PBEsol run on α-cristobalite SiO2(101) with 4.9 single silanols per nm², band of the Si-O stretch of O bonded to Hf and Si (mixed with the Hf-O stretch of O bonded to Hf and Si; one mode per cell) at the reacting site after the step Hf-O-H* + TiCl4 → Hf-O-TiCl3* + HCl (earlier: HfCl4 binds at O-H and loses Cl as HCl, then H2O replaces the grafted group's Cl with OH, releasing HCl (three times)), 1.6 nm² cell (remark: such values missed their lab check in r2SCAN+rVV10; the product may have lower forms) finished: wave number (harmonic) = 1011 cm⁻¹
HSE06 at r2SCAN's lattice run on rutile tin dioxide [P4₂/mnm, tetragonal], nitrogen-nitrogen pair (N(O)–N(O)), charge -1, Cs but nearly C2h symmetry, local vibrational mode: the 2nd highest of 2, mainly a stretch of Sn-N (remark: its lab check passed, but had no case like this; may lie within the host's longitudinal optical band) finished: wave number within the harmonic approximation = 778 cm⁻¹
r2SCAN run on cubic zinc telluride, vacancy-nitrogen pair (V(Te)–N(Te)), charge +1, Cs symmetry, local vibrational mode: the 2nd highest of 6 found about its light atoms (remark: the structure may be metastable in r2SCAN; further local modes may be missing) finished: wave number within the harmonic approximation = 517 cm⁻¹, harmonic vibrational frequency (64-site supercell, single k-point) = 519 cm⁻¹, ν̃_harm (¹⁴N → ¹⁵N at the defect's N) = 501 cm⁻¹
PBEsol at r2SCAN's lattice run on zinc-blende boron nitride, hydrogen-sulfur pair (Hᵢ–S(N)), charge 0, C3v symmetry, local vibrational mode: the 2nd highest of 2, a bend or wag of H across its bond to B, 2-fold degenerate finished: wave number within the harmonic approximation = 1865 cm⁻¹
rev-vdW-DF2 run on hydroxylated (001) surface of monoclinic HfO₂ with 7.6 bridging OH groups per nm², band of the bend of OH bonded to two Hf (the 3rd highest in wavenumber of 5 such; 3 modes per cell) at the reacting site before the step O-H* + HfCl4 → O-HfCl3* + HCl, 1.1 nm² cell (remark: such values missed their lab check in r2SCAN+rVV10; less sure, as it couples to atoms that were held) finished: intensity-weighted mean harmonic frequency = 628 cm⁻¹
rev-vdW-DF2 run on clean Au(111) surface, band of the rock of CH3 bonded to Si (mixed with the antisymmetric Si-C stretch of CH3 bonded to Si; the 2nd highest in wavenumber of 3 such; 2 modes per cell) at the reacting site after the step SiMe3(NMe2) → SiMe3* + NMe2*, 1.2 nm² cell (remark: such values missed their lab check in r2SCAN+rVV10; the real surface's full reconstruction is left out; the product may have lower forms) finished: intensity-weighted mean harmonic frequency = 728 cm⁻¹
rev-vdW-DF2 run on bare Mo(110), band of the rock of CH3 bonded to three Mo (the higher in wavenumber of 2 such; one mode per cell) at the reacting site after the step NMe2* → NMe* + CH3* (earlier: NMe2 is adsorbed alone), 1.1 nm² cell (remark: such values missed their lab check in r2SCAN+rVV10; the product may have lower forms) finished: wave number (harmonic) = 560 cm⁻¹
PBEsol run on amorphous InGaZnO₄ surface model (OH coverage = 6.9 nm⁻²), band of the umbrella of CH3 bonded to Si (3 modes per cell) at the reacting site after the step O-H* + SiMe3(NMe2) → O-SiMe3* + HNMe2, 1.2 nm² cell (remark: such values missed their lab check in r2SCAN+rVV10; one small patch, and a learned potential made the glass; the product may have lower forms) finished: intensity-weighted mean harmonic frequency = 1199 cm⁻¹
r2SCAN run on zinc-blende SiGe [F4̄3m, cubic], vacancy-carbon pair (V(Si)–C(Si)), an ordered alloy, charge -1, Cs symmetry, local vibrational mode: the 2nd highest of 3 (remark: the ground state's spin is unsure; a nearby empty level may soften the modes too much; the cell may be too small) finished: wave number within the harmonic approximation = 520 cm⁻¹, harmonic vibrational frequency (64-site supercell, single k-point) = 502 cm⁻¹, ω_harm (¹²C → ¹³C at the defect's C) = 501 cm⁻¹
HSE06 run on diamond-cubic germanium, silicon-bismuth pair (Si(Ge)–Bi(Ge)), at the measured lattice, charge +1, C3v symmetry, local vibrational mode: the 2nd highest of 2, mainly a stretch of Bi-Si finished: harmonic vibrational frequency (64-site supercell, single k-point) = 338 cm⁻¹
RPBE at r2SCAN's lattice run on monoclinic zirconia [P2₁/c, monoclinic], nitrogen-gallium pair (N(O)–Ga(Zr)), charge +4, at a 3-fold site of O, C1 symmetry, local vibrational mode: the highest of 3, mainly a stretch of O-N (remark: its lab check passed, but had no case like this; the structure may be metastable in r2SCAN) finished: wave number within the harmonic approximation = 1405 cm⁻¹
r2SCAN+rVV10 run on NH₂/NH-terminated β-Si₃N₄(0001) (6.0 NH₂ nm⁻², 6.0 NH nm⁻²), band of the symmetric N-H stretch of weakly hydrogen-bonded NH2 bonded to Si (one mode per cell) at the reacting site after the step N-HfCl3* + N2H4 → N-HfCl2(NHNH2)* + HCl (earlier: HfCl4 binds at N-H and loses Cl as HCl), 1.5 nm² cell (remark: such values missed their lab check in r2SCAN+rVV10; the product may have lower forms) finished: wave number (harmonic) = 3524 cm⁻¹, vibrational wavenumber in the harmonic approximation with hydrogen exchanged for deuterium = 2550 cm⁻¹
r2SCAN run on wurtzite GaN [P63mc], Si on Ga's site next to interstitial F, charge 0, Cs symmetry, local vibrational mode: the 10th highest of 10 found about its light atoms, in a phonon gap (remark: its lab check passed, but had no case like this; further local modes may be missing) finished: wave number within the harmonic approximation = 383 cm⁻¹, harmonic frequency with the defect's ²⁸Si replaced by ³⁰Si = 382 cm⁻¹
r2SCAN+rVV10 run on OH-functionalized 4H-SiC(0001) with one group per top-layer Si atom, band of the Si-O stretch of OH bonded to Si (the lower in wavenumber of 2 such; 8 modes per cell) at the reacting site before the step O-H* + MoO2Cl2 → O-MoO2Cl* + HCl, 1.0 nm² cell (remark: an idealized termination) finished: intensity-weighted mean harmonic frequency = 854 cm⁻¹, vibrational wavenumber in the harmonic approximation with hydrogen exchanged for deuterium = 853 cm⁻¹
rev-vdW-DF2 run on (001) face of silicon (2×1 structure, rest of the surface covered with H), band of the umbrella of GeH3 bonded to Ge (one mode per cell) at the reacting site after the step Ge2H6(g) → Ge2H5* + H* (at the two atoms of one dimer (bare Si and bare Ge)), 2.4 nm² cell (remark: the product may have lower forms) finished: wave number (harmonic) = 758 cm⁻¹
rev-vdW-DF2 run on bare Ir(111), band of the bend of CH bonded to two C, Ir and Ru (the 2nd highest in wavenumber of 3 such; one mode per cell) at the reacting site after the step Ru(EtCp)2 → C14H17Ru* + H* (Ru(EtCp)2 dissociates at a C-H bond of an ethyl's CH3), 1.0 nm² cell (remark: such values missed their lab check in r2SCAN+rVV10; the product may have lower forms) finished: wave number (harmonic) = 943 cm⁻¹
r2SCAN run on wurtzite ZnO [P63mc], Al on Zn's site next to a vacancy of Zn, charge -1, C1 symmetry, local vibrational mode: the 6th highest of 7 found about its light atoms, in a phonon gap (remark: its lab check passed, but had no case like this; the defect has a further local mode, which wasn't calculated) finished: wave number within the harmonic approximation = 316 cm⁻¹
PBEsol run on adsorbate-free Si₀.₇₅Ge₀.₂₅(001)-2×1, band of the Si-H stretch of SiH bonded to three Si (one mode per cell) at the reacting site after the step AsH3(g) → AsH2* + H* (at the two atoms of one dimer (bare Si and bare Si)), 2.4 nm² cell (remark: the product may have lower forms) finished: wave number (harmonic) = 2096 cm⁻¹
PBEsol run on 2H-molybdenum disulfide, phosphorus-nitrogen pair (P(S)–N(S)), 2H polytype, at the measured lattice, charge 0, C3v symmetry, local vibrational mode: the 2nd highest of 2 (remark: the structure may be metastable in r2SCAN) finished: wave number within the harmonic approximation = 523 cm⁻¹
PBEsol run on clean Ru(0001) surface, band of the wag of H bonded to Ru and Si (2 modes per cell) at the reacting site before the step SiH2Cl* → SiH2* + Cl* (earlier: SiH2Cl2 dissociates at its bond to Cl), 1.0 nm² cell (remark: such values missed their lab check in r2SCAN+rVV10; two H had left the Si atom beforehand, which the equation doesn't show) finished: intensity-weighted mean harmonic frequency = 316 cm⁻¹
RPBE run on 2H-tungsten disulfide, vacancy-nitrogen pair (V(S)–N(S)), 2H polytype, at the measured lattice, charge +1, C3v symmetry, local vibrational mode: the 2nd highest of 2 finished: wave number within the harmonic approximation = 504 cm⁻¹
r2SCAN run on zinc-blende aluminum arsenide [F4̄3m, cubic], oxygen-carbon pair (O(As)–C(As)), charge 0, Cs symmetry, local vibrational mode: the 6th highest of 12 found about its light atoms, mostly of atoms other than the defect's C and O (remark: further local modes may be missing; may lie within the host's longitudinal optical band) finished: wave number within the harmonic approximation = 419 cm⁻¹
rev-vdW-DF2 run on hydroxyl-terminated α-Al₂O₃(0001) (15.3 μ-OH/nm²), band of the O-H stretch of OH bonded to two Al (the lower in wavenumber of 2 such; one mode per cell) at the reacting site before the step O-H* + SiPh(OMe)3 → O-SiPh(OMe)2* + MeOH, 1.4 nm² cell (remark: such values missed their lab check in r2SCAN+rVV10) finished: wave number (harmonic) = 3672 cm⁻¹
RPBE at r2SCAN's lattice run on zinc-blende gallium antimonide, vacancy-silicon pair (V(Sb)–Si(Sb)), charge +2, Cs symmetry, local vibrational mode: the 3rd highest of 3, mainly a stretch of Ga-Si finished: harmonic vibrational frequency (64-site supercell, single k-point) = 322 cm⁻¹
r2SCAN run on cubic yttrium oxide [Ia3̄, cubic], oxygen-oxygen pair (Oᵢ–Oᵢ), charge -2, C1 symmetry, local vibrational mode: the 2nd highest of 4 (remark: its lab check passed, but had no case like this; may lie within the host's longitudinal optical band) finished: wave number within the harmonic approximation = 646 cm⁻¹, ω_harm (¹⁸O substituted for ¹⁶O at both defect O atoms) = 640 cm⁻¹, harmonic wavenumber after ¹⁶O → ¹⁸O isotope substitution at an O site 2.59 Å from the defect O atom = 637 cm⁻¹
r2SCAN run on hafnon (hafnium silicate), phosphorus-boron pair (P(Si)–B(Si)), charge 0, Cs symmetry, local vibrational mode: the highest of 6 (remark: its lab check passed, but had no case like this; may lie within the host's longitudinal optical band) finished: wave number within the harmonic approximation = 1138 cm⁻¹
RPBE at r2SCAN's lattice run on cubic gallium arsenide, vacancy-silicon pair (V(As)–Si(As)), charge +2, Cs symmetry, local vibrational mode: the 2nd highest of 3 finished: harmonic vibrational frequency (64-site supercell, single k-point) = 406 cm⁻¹
rev-vdW-DF2 run on clean Co(0001) surface, band of the antisymmetric Mo-Cl stretch of Cl bonded to Co and Mo (one mode per cell) at the reacting site after the step MoCl5 → MoCl4* + Cl*, 0.8 nm² cell (remark: such values missed their lab check in r2SCAN+rVV10; the product may have lower forms) finished: wave number (harmonic) = 307 cm⁻¹
r2SCAN run on zinc-blende InP [F-43m], P on In's site next to P on In's site, charge -2, C1 symmetry, local vibrational mode: the 9th highest of 10 found about its light atoms, shared by the defect's P and P, in a phonon gap (remark: its lab check passed, but had no case like this; further local modes may be missing) finished: wave number within the harmonic approximation = 222 cm⁻¹
HSE06 at r2SCAN's lattice run on cubic calcium fluoride, hydrogen-vacancy pair (Hᵢ–V(Ca)), charge -1, C2v symmetry, local vibrational mode: the 3rd highest of 4, a bend or wag of H across its bonds to F and F finished: harmonic vibrational frequency (72-site supercell, single k-point) = 1236 cm⁻¹
RPBE run on 2H-WSe2 [P63/mmc], O on Se's site next to a vacancy of W, 2H polytype, at the measured lattice, charge -2, C1 but nearly Cs symmetry, local vibrational mode: the highest of 3 (remark: the ground state's spin is unsure) finished: harmonic vibrational frequency (72-site supercell, single k-point) = 582 cm⁻¹
rev-vdW-DF2 run on hydroxyl-terminated hexagonal La₂O₃(0001) with a surface OH density of 10.0 nm⁻², band of the antisymmetric Hf-O stretch of O bonded to Hf and three La (mixed with the antisymmetric La-O stretch of O bonded to Hf and three La; one mode per cell) at the reacting site after the step O-H* + O-HfCl3* → (O)2HfCl2* + HCl (earlier: HfCl4 binds at O-H and loses Cl as HCl), 1.2 nm² cell (remark: such values missed their lab check in r2SCAN+rVV10; one of several forms of this termination; the product may have lower forms; less sure, as it couples to atoms that were held) finished: wave number (harmonic) = 515 cm⁻¹